Computed values

Task: estimate the BLYP result for AgCu5 in P-62m, #189.
Answer: K0 123 GPa

Task: estimate the PET-OMAD-S (machine-learned potential) result for Hf2ScN in R3m, #160.
Answer: K0 114 GPa

Task: estimate the DFT (PBEsol) result for FeIr2Ga in Fm-3m, #225 (at p = 6 GPa).
Answer: K0 286 GPa

Task: estimate the PET-OMat-S (machine-learned potential) result for Cd2Hg3Te5 in I-4m2, #119.
Answer: K0 33 GPa